We ran LDA on h-ZrRuP in P6̄2m (-1% (112̄0) biaxial strain) (remark: doubtful: the average over energy may be far from the value at the Fermi level itself, and can even change the other way) and found that its average DOS within approximately ±0.2 eV of the Fermi level is 0.634 states/eV per atom.
When Zr₃Mo₃Ge₂Si in P6̄2m (in the unit cell of Zr₃Ru₃Ge₂Si) is calculated with HSE06, the average DOS within approximately ±0.2 eV of the Fermi level is 0.795 states/eV per atom.
When FeAu₅ in Cmmm is calculated with PBEsol (remark: not the ground state), the average DOS within approximately ±0.2 eV of the Fermi level is 0.860 states/eV per atom, the spin polarization ratio near the Fermi energy is -68.21 % and the maximum spin magnetic moment on a single atom is 3.068 μB.
We ran HISS on BaNiGe₂ in Cmcm and found that its average DOS within approximately ±0.2 eV of the Fermi level is 0.392 states/eV per atom.
When BaYPt4 in F-43m is calculated with MS2, the average DOS within approximately ±0.2 eV of the Fermi level is 0.712 states/eV per atom.
We ran PBEsol on 4H-Ag (-2% [0001] uniaxial strain) and found that its average DOS within approximately ±0.2 eV of the Fermi level is 0.271 states/eV per atom and its avg. Fermi velocity vF is 13.60 10⁵ m/s.
We ran r2SCAN+rVV10 on SiP in P6₃mc and found that its average DOS within approximately ±0.2 eV of the Fermi level is 0.276 states/eV per atom and its avg. Fermi velocity vF is 8.070 10⁵ m/s.
We ran r2SCAN-L on Au₂In in C2/m and found that its average DOS within approximately ±0.2 eV of the Fermi level is 0.285 states/eV per atom.
We ran SG4 on Ni₃Si₄ in C2/m (-1.2% (010) biaxial strain) (remark: doubtful: the k-mesh, or the interpolation on it, may be too coarse) and found that its average DOS within approximately ±0.2 eV of the Fermi level is 0.331 states/eV per atom.
We ran PBEsol on FeCuGa₂ in P4/mmm (-2.4% [001] uniaxial strain) and found that its average DOS within approximately ±0.2 eV of the Fermi level is 0.562 states/eV per atom, its avg. Fermi velocity vF is 4.166 10⁵ m/s, its spin polarization ratio near the Fermi energy is -31.55 %, its maximum spin magnetic moment on a single atom is 1.445 μB, its E_MCA (positive: easy axis, negative: easy plane) is 0.045 meV/atom and its volumetric magnetocrystalline anisotropy Kmc (positive for easy axis, negative for easy plane) is 0.580 MJ/m³.
When ScPt₂Ga₇ in I4/mmm is calculated with MS2, the average DOS within approximately ±0.2 eV of the Fermi level is 0.271 states/eV per atom.
When Sr2RhZnN in P4/mmm is calculated with HSE06, the average DOS within approximately ±0.2 eV of the Fermi level is 0.247 states/eV per atom.
When CsTlTaCl6 in P3m1 is calculated with PBEsol, the average DOS within approximately ±0.2 eV of the Fermi level is 0.995 states/eV per atom.
When K₂MgCoH₆ in P3̄m1 (external pressure of 2.5 GPa) is calculated with LDA, the average DOS within approximately ±0.2 eV of the Fermi level is 0.237 states/eV per atom.
When Mo₂WSe₆ in C2/m is calculated with r2SCAN+rVV10, the average DOS within approximately ±0.2 eV of the Fermi level is 0.511 states/eV per atom.
When Pd2Ni2GeTa in P4mm is calculated with HSE06, the average DOS within approximately ±0.2 eV of the Fermi level is 0.239 states/eV per atom.
We ran v2-sregTM on ScIr2Cd in Fm-3m (on the lattice of ScIr2In) and found that its average DOS within approximately ±0.2 eV of the Fermi level is 0.487 states/eV per atom and its avg. Fermi velocity vF is 6.500 10⁵ m/s.
We ran vdW-DF2 on MoRuCo in P63/mmc (+2.25% uniaxial strain along [1-100]) and found that its average DOS within approximately ±0.2 eV of the Fermi level is 0.839 states/eV per atom, its E_strain is 6.364 meV/atom and its uniaxial stress (tension positive) is 6.398 GPa.
We ran r2SCAN on tetragonal MoGe₂ (+1.5% [100] uniaxial strain) and found that its average DOS within approximately ±0.2 eV of the Fermi level is 0.156 states/eV per atom, its avg. Fermi velocity vF is 4.089 10⁵ m/s, its E_strain is 3.013 meV/atom and its uniaxial stress (tension positive) is 4.384 GPa.
When ordered LuW₀.₅Mo₀.₅ in P4mm is calculated with PBEsol, the average DOS within approximately ±0.2 eV of the Fermi level is 0.799 states/eV per atom and the avg. Fermi velocity vF is 3.486 10⁵ m/s.
We ran PBEsol on Ta₅VPt₂ in P4̄m2 and found that its average DOS within approximately ±0.2 eV of the Fermi level is 1.204 states/eV per atom, its spin polarization ratio near the Fermi energy is 11.20 % and its maximum spin magnetic moment on a single atom is 0.495 μB.
We ran r2SCAN on Ba₂TaO₄ in I4/mmm (+0.8% [001] uniaxial strain) and found that its average DOS within approximately ±0.2 eV of the Fermi level is 0.306 states/eV per atom, its E_strain is 0.593 meV/atom and its uniaxial stress (tension positive) is 1.301 GPa.
We ran r2SCAN on VTi₂Si₂C₅ in P3m1 (in the unit cell of NbTi₂Si₂C₅) and found that its average DOS within approximately ±0.2 eV of the Fermi level is 0.383 states/eV per atom, its spin polarization ratio near the Fermi energy is 59.42 %, its arithmetic mean of the Voigt and Reuss shear moduli is 73.92 GPa, its E_VRH is 191.4 GPa, its elastic stiffness coefficient c11 is 294.8 GPa and its elastic stiffness coefficient c12 is 95.59 GPa.
When Hf₆NiAs₂ in P6̄2m is calculated with r2SCAN, the average DOS within approximately ±0.2 eV of the Fermi level is 0.553 states/eV per atom.
We ran HSE06 on CoNiAl₂ in P2₁/m (in the unit cell of CoNiSi₂) and found that its average DOS within approximately ±0.2 eV of the Fermi level is 0.446 states/eV per atom.
When VPt₃ in P6₃/mmc (non-spin-polarized) is calculated with PBEsol, the average DOS within approximately ±0.2 eV of the Fermi level is 1.220 states/eV per atom and the energy relative to the ferromagnetically initialized configuration is 7.77 meV per V atom.
When RuNi₆Ag₃ in P3m1 is calculated with r2SCAN, the average DOS within approximately ±0.2 eV of the Fermi level is 0.913 states/eV per atom, the spin polarization ratio near the Fermi energy is -42.23 % and the maximum spin magnetic moment on a single atom is 0.837 μB.
When IrPd₃Ni in Cm is calculated with LDA, the average DOS within approximately ±0.2 eV of the Fermi level is 1.739 states/eV per atom and the maximum spin magnetic moment on a single atom is 0.003 μB.
We ran optB86b-vdW on YPt2Ge2 in P4/nmm and found that its average DOS within approximately ±0.2 eV of the Fermi level is 0.511 states/eV per atom.
When AuSb in P21/m is calculated with r2SCAN, the average DOS within approximately ±0.2 eV of the Fermi level is 0.403 states/eV per atom and the avg. Fermi velocity vF is 10.98 10⁵ m/s.
We ran PBEsol on MoRu5 in Cmmm (+2% biaxial strain in the (001) plane) and found that its average DOS within approximately ±0.2 eV of the Fermi level is 1.082 states/eV per atom, its E_strain is 14.31 meV/atom and its mean biaxial stress (tension positive) is 8.696 GPa.
We ran LDA on Fe₇Al in I4/mmm (+3.6% (001) biaxial strain) and found that its average DOS within approximately ±0.2 eV of the Fermi level is 1.064 states/eV per atom, its spin polarization ratio near the Fermi energy is 35.53 %, its maximum spin magnetic moment on a single atom is 2.200 μB, its E_MCA (positive: easy axis, negative: easy plane) is -0.075 meV/atom, its volumetric magnetocrystalline anisotropy Kmc (positive for easy axis, negative for easy plane) is -1.105 MJ/m³ and its orbital part of the moment on the most strongly magnetic element is 0.041 μB.